First-principles data

DFT (r2SCAN) predicts that a gold dopant on a silicon site (site 2 of 2) in alpha-Si3N4 [P31c] (1/12 substitution) has a substitution energy E_sub of 10.27 eV.